Computed values

According to r2SCAN meta-GGA, the lanthanum hafnium germanide LaHfGe3 (P6_3/mmc) has a cell parameter a of 6.410 angstrom, a lattice constant c of 6.150 angstrom, a mass density of 8.123 g cm⁻³, a ⟨d_NN⟩ of 2.707 angstrom and a shortest interatomic distance of 2.529 angstrom.
According to r2SCAN meta-GGA, Ta (P6_3/mmc) has a cell parameter a of 5.446 angstrom, a lattice constant c of 8.671 angstrom, a mass density of 16.19 g cm⁻³, a ⟨d_NN⟩ of 2.817 angstrom and a shortest interatomic distance of 2.659 angstrom. In the lab, Ta (cubic, Im-3m) shows a density of 16.6 g/cm³.
At the r2SCAN meta-GGA level, a Mo-on-Ta substitution in KGeTaS5 (P-1) (1 out of 6) shows a cell parameter a of 6.985 angstrom, a unit cell dimension b of 7.119 angstrom, a lattice constant c of 9.009 angstrom, a doped-site bond distance d_avg, averaged over the 6 nearest neighbours of 2.441 angstrom and a change in cell volume per atom of -0.096 %.
According to r2SCAN meta-GGA, SrMg2Pt (R3m) has a cell parameter a of 4.631 angstrom and a lattice constant c of 17.04 angstrom.
According to r2SCAN meta-GGA, ordered BeS0.5Se0.5 (I-42d) has a cell parameter a of 5.021 angstrom and a lattice constant c of 10.03 angstrom.
At the r2SCAN meta-GGA level, a Ga-on-Zn substitution (next to 3 Se and 1 Te) in ordered ZnSe0.8Te0.2 (Cm) (1 out of 15) shows a cell parameter a of 7.073 angstrom, a unit cell dimension b of 20.40 angstrom, a lattice constant c of 4.113 angstrom, a doped-site bond distance d_avg, averaged over the 4 nearest neighbours of 2.603 angstrom and a change in cell volume per atom of 1.455 %.
According to r2SCAN meta-GGA, the Sc-Hf-Co compound Sc2Hf2Co3 (R-3m) has a cell parameter a of 4.404 angstrom and a lattice constant c of 21.04 angstrom.
According to DFT (PBEsol), a Cl-on-O substitution in nickel aluminum oxide NiAl2O4 (I4_1/amd) (1 out of 16) has a cell parameter a of 5.807 angstrom, a lattice constant c of 8.079 angstrom, a doped-site bond distance d_avg, averaged over the 4 nearest neighbours of 2.347 angstrom and a change in cell volume per atom of 3.660 %.
According to r2SCAN meta-GGA, RuSbP (Pmn2_1) has a cell parameter a of 3.065 angstrom, a unit cell dimension b of 5.562 angstrom and a lattice constant c of 6.306 angstrom.
According to DFT (PBEsol), GdPd2Ge2 (Fmmm) has a cell parameter a of 5.973 angstrom, a unit cell dimension b of 5.962 angstrom, a lattice constant c of 10.11 angstrom, a mass density of 9.509 g cm⁻³, a ⟨d_NN⟩ of 2.608 angstrom and a Ge–neighbour distance averaged over the 5 closest atoms of 2.474 angstrom.
At the r2SCAN meta-GGA level, a Co-on-Ni substitution in W-Ru-Ni compound WRu2Ni (P4/mmm) (1 out of 8) shows a cell parameter a of 3.810 angstrom, a lattice constant c of 3.660 angstrom, a doped-site bond distance d_avg, averaged over the 12 nearest neighbours of 2.652 angstrom and a change in cell volume per atom of -0.083 %.
According to r2SCAN meta-GGA, a Lu-on-Sr substitution in strontium magnesium selenide SrMgSe2 (R-3m) (1 out of 7) has a cell parameter a of 4.119 angstrom, a lattice constant c of 20.24 angstrom, a doped-site bond distance d_avg, averaged over the 6 nearest neighbours of 2.881 angstrom and a change in cell volume per atom of -2.334 %.
According to r2SCAN meta-GGA, BaNiAuP (P4/nmm) has a cell parameter a of 3.914 angstrom, a lattice constant c of 11.33 angstrom, a mass density of 8.116 g cm⁻³, a ⟨d_NN⟩ of 2.635 angstrom and a shortest interatomic distance of 2.254 angstrom.
According to r2SCAN meta-GGA, a Ga-on-Si substitution (next to 8 Nb and 2 Si) in tantalum niobium silicide TaNb4Si3 (C2/c) (1 out of 12) has a cell parameter a of 11.26 angstrom, a unit cell dimension b of 10.04 angstrom, a lattice constant c of 5.101 angstrom, a doped-site bond distance d_avg, averaged over the 10 nearest neighbours of 2.665 angstrom and a change in cell volume per atom of 0.474 %.
According to r2SCAN meta-GGA, Pd substituting for Ni in Ti4Pt3NiGe4 (R3m) (1 in 4) has a cell parameter a of 4.165 angstrom, a lattice constant c of 40.81 angstrom, a doped-site bond distance d_avg, averaged over the 8 nearest neighbours of 2.565 angstrom and a change in cell volume per atom of 0.860 %.
According to r2SCAN meta-GGA, In2Ga13Al9N15P9 (P31m) (dopants close together) has a cell parameter a of 5.922 angstrom, a lattice constant c of 22.87 angstrom and a minimum In–In separation of 3.419 angstrom.
At the r2SCAN meta-GGA level, a Pb-on-Ge substitution in D019 Fe3Ge (1 out of 6) shows a cell parameter a of 5.252 angstrom, a lattice constant c of 4.270 angstrom, a doped-site bond distance d_avg, averaged over the 12 nearest neighbours of 2.722 angstrom and a change in cell volume per atom of 4.205 %.
At the DFT (PBEsol) level, perovskite LiNiH3 shows a cell parameter a of 3.209 angstrom.
At the r2SCAN meta-GGA level, the chromium iron silicide CrFeSi (F-43m) shows a cell parameter a of 5.311 angstrom, a mass density of 6.026 g cm⁻³, a ⟨d_NN⟩ of 2.300 angstrom and a shortest interatomic distance of 2.300 angstrom.
According to r2SCAN+rVV10, P substituting for Te (site 4 of 4) in Ta2NbMoTe8 (Imm2) (12.5% P) has a cell parameter a of 3.646 angstrom, a unit cell dimension b of 26.70 angstrom, a lattice constant c of 6.288 angstrom, a doped-site bond distance d_avg, averaged over the 3 nearest neighbours of 2.430 angstrom and a change in cell volume per atom of -3.850 %.
According to DFT (PBEsol), a (001) film of ReTe2 (about 13 Å thick) has a cell parameter a of 6.462 angstrom, a unit cell dimension b of 6.462 angstrom, a ⟨d_NN⟩ of 2.622 angstrom and a thickness between the outermost atoms of 11.24 angstrom.
According to r2SCAN meta-GGA, a Bi-on-Hf substitution in strontium hafnium platinum oxide Sr2HfPtO6 (C2/m) (1 out of 4) has a cell parameter a of 9.861 angstrom, a unit cell dimension b of 5.683 angstrom, a lattice constant c of 5.771 angstrom, a doped-site bond distance d_avg, averaged over the 6 nearest neighbours of 2.175 angstrom and a change in cell volume per atom of 1.892 %.
At the r2SCAN meta-GGA level, a Br-on-Te substitution (next to 3 Bi) in a sheet of ScGeBiTe4 (1 out of 16) shows a cell parameter a of 4.253 angstrom, a thickness between the outermost atoms of 11.04 angstrom, a doped-site bond distance d_avg, averaged over the 3 nearest neighbours of 3.181 angstrom and a relative variation of the area per atom of -0.743 %.
According to r2SCAN meta-GGA, TiHfCN (P4mm) has a cell parameter a of 3.141 angstrom and a lattice constant c of 13.41 angstrom.
According to r2SCAN meta-GGA, the Ta-Nb-Mo compound TaNb3Mo (P-1) has a cell parameter a of 5.432 angstrom, a unit cell dimension b of 5.441 angstrom, a lattice constant c of 6.484 angstrom, a mass density of 10.54 g cm⁻³, a ⟨d_NN⟩ of 2.774 angstrom and a shortest interatomic distance of 2.768 angstrom.
According to HSE06 hybrid DFT, the yttrium gallium aluminum nitride YGaAl2N4 (Pm) has a cell parameter a of 5.248 angstrom, a unit cell dimension b of 3.284 angstrom and a lattice constant c of 5.751 angstrom.
According to DFT (PBEsol), a (10-11) thin film of Ru-Rh compound RuRh (~9 Å slab cut parallel to the {20-21} planes of the hexagonal parent structure) has a cell parameter a of 2.694 angstrom, a unit cell dimension b of 17.73 angstrom, a ⟨d_NN⟩ of 2.552 angstrom and a thickness between the outermost atoms of 8.572 angstrom.
According to r2SCAN meta-GGA, a Nb-on-Si substitution in beta-MoSi2 (P6_222) (1 out of 18) has a cell parameter a of 4.624 angstrom, a lattice constant c of 6.626 angstrom, a doped-site bond distance d_avg, averaged over the 10 nearest neighbours of 2.684 angstrom and a change in cell volume per atom of 2.526 %.
According to HSE06 hybrid DFT, a W-on-Al substitution (site 1 of 4) in kyanite (Al2SiO5) (1 out of 8) has a cell parameter a of 5.677 angstrom, a unit cell dimension b of 7.212 angstrom, a lattice constant c of 7.902 angstrom, a doped-site bond distance d_avg, averaged over the 6 nearest neighbours of 2.077 angstrom and a change in cell volume per atom of 3.954 %.
According to r2SCAN meta-GGA, the hafnium platinum oxide HfPt2O6 (P-31m) has a cell parameter a of 5.187 angstrom and a lattice constant c of 4.394 angstrom.
At the r2SCAN meta-GGA level, B3N2As (I-4m2) shows a cell parameter a of 2.846 angstrom, a lattice constant c of 12.15 angstrom, a mass density of 4.571 g cm⁻³, a ⟨d_NN⟩ of 1.707 angstrom and a shortest interatomic distance of 1.657 angstrom.
According to r2SCAN meta-GGA, the indium gallium phosphide In2GaP3 (Pmn2_1) has a cell parameter a of 4.063 angstrom, a unit cell dimension b of 12.26 angstrom and a lattice constant c of 5.736 angstrom.